{"formula": "near-interface V_O–F complex for SiO2 on Si0.75Ge0.25(001) pseudomorphically strained to Si", "case": "0.4 Å from interface 1 on the amorphous SiO2 side", "xc": "HSE06", "remark": "one site in one model; one charge is only metastable; its depth differs with its charge; this method missed its lab check", "(0/-1) charge transition level above the VBM of Si0.75Ge0.25 [eV]": 0.92}
{"formula": "bixbyite indium sesquioxide", "case": "N_{O}-Hf_{In}, energetically preferred configuration in each charge state", "xc": "DD-r2SCAN", "remark": "the pair may not be bound; the supercell may bias an open shell's anisotropy; not checked against measurements", "lowest principal value of the defect elastic dipole, q = +1, Fermi energy at the valence-band maximum (expansion positive) [eV]": 0.8, "P2 (principal elastic dipole components ordered P1 ≤ P2 ≤ P3, positive = expansive), q = +1, EF = E_VBM [eV]": 1.9, "largest principal value of the elastic dipole tensor in charge state +1 with the Fermi level at the VBM (positive for lattice expansion) [eV]": 3.7}
{"formula": "dissociation of Ti(CH3)Cl3* into TiCl3* and CH3* on the Al-terminated Al3Ti(110) slab precovered by C2H5 at 5.7 per nm²", "case": "lateral cell area: 1.4 nm²", "xc": "harmonic transition-state theory on r2SCAN+rVV10//rev-vdW-DF2", "remark": "the same calculation in rev-vdW-DF2 missed its lab check on clean surfaces' barriers; the program warned about an electronic state; the layer rearranges into a higher form than its reference, and a lower one may exist; a lower path may have been missed; only an estimate, as no saddle converged; may be too fast, as any rise to the separated fragments isn't counted", "log10 of the reactive sticking probability at 300 °C, assuming no blocking by the layer": -16.3}
{"formula": "(0001)-oriented hexagonal La2O3 with a hydroxylated surface carrying 10.0 OH sites per nm²", "case": "O atom (bonded to H and C, and to La of the surface; donating an H bond to O) of intact adsorbed HCOOH, adsorbed at an areal density of 0.83/nm²", "xc": "r2SCAN ΔSCF on r2SCAN+rVV10 geometries", "remark": "not checked against measurements; one of several forms of this termination; the surface is metastable, as it has a lower form; at best metastable, as a reacted form is lower; a bond of the surface opens; a little less sure, as it converged slowly", "ΔEB(O 1s) referenced to gas-phase HCOOH (O bonded to H and C) [eV]": -4.79, "final-state (screening) part of the O 1s shift relative to O bonded to H and C in gaseous HCOOH [eV]": -2.21}